Computed values

PBEsol gives randomly placed Ar atoms on Al sites in Al [Fm-3m, cubic] (defect-to-lattice-site ratio 5.8:100) (remark: the lattice partly rebuilt itself on relaxing; a cell changed shape, which a film might not allow) a mass density of 2.49 g/cm^3 and a (V − V_perfect)/V_perfect at equal number of lattice sites (uncertainty ≥ 0.5 pp) of 14.1 %.